{"compound": "beta-Ga₂O₃", "space_group": "No. 12", "system": "Mg_Ga–S_O complex, charge 0, spin 1/2, on the O site with 3 Ga at a mean 1.91 Å and the Ga site with 6 O at a mean 2.00 Å, about C1 symmetry, nucleus: Ga with 4 O at 1.82 to 1.88 Å, 2.89 Å from the atom with the most spin", "method": "HSE06", "remark": "this charge is never the stable one; the isotropic part lacks core polarization", "smallest-magnitude principal value of the ⁶⁹Ga hyperfine tensor [MHz]": -35.3, "intermediate-magnitude principal value of the ⁶⁹Ga hyperfine tensor [MHz]": -36.1, "⁶⁹Ga A-tensor eigenvalue of largest magnitude [MHz]": -38.5}
{"compound": "cubic AsGa", "system": "point defect Wᵢ, charge +2, spin 1, about C3v symmetry, nucleus: Ga with 4 As at 2.40 to 2.55 Å and 1 W at 2.56 Å, 2.56 Å from the atom with the most spin", "method": "HSE06", "remark": "the isotropic part lacks core polarization", "smallest-magnitude principal value of the ⁶⁹Ga hyperfine tensor [MHz]": -54.3, "intermediate-magnitude principal value of the ⁶⁹Ga hyperfine tensor [MHz]": -54.3, "⁶⁹Ga A-tensor eigenvalue of largest magnitude [MHz]": -55.3}
{"compound": "wurtzite GaN", "system": "Fe_Ga–Li_Ga complex, charge -1, spin 3, about Cs symmetry, nucleus: Ga with 4 N at 1.90 to 1.98 Å, 3.15 Å from the atom with the most spin, mean of 2 alike", "method": "HSE06", "remark": "a state with opposed spins is lower; not HSE06's ground state; the isotropic part lacks core polarization", "smallest-magnitude principal value of the ⁶⁹Ga hyperfine tensor [MHz]": 10.0, "intermediate-magnitude principal value of the ⁶⁹Ga hyperfine tensor [MHz]": 10.6, "⁶⁹Ga A-tensor eigenvalue of largest magnitude [MHz]": 14.0}